Calculated properties

According to GGA-PBEsol, the (0 1 0) monoclinic TaAsO surface [P21/c, #14] (8.4 Å film) has a surface energy of 1.04 J/m2.
At the GGA-PBE level, Ti3Sn [Cmcm] (remark: doubtful: it includes the strain energy of another functional's geometry) shows an energy of formation of -0.29 eV/atom.
According to RPBE, the (10-10) hexagonal CsCdBr3 surface [P63/mmc, #194] (6.6 Å film) (remark: doubtful: it includes the strain energy of another functional's geometry) has a surface energy of 0.08 J/m2.
At the LDA level, a (0 1 0)-oriented surface of sinoite (Si2N2O) (5.5 Å film) shows an ionization energy of 6.59 eV.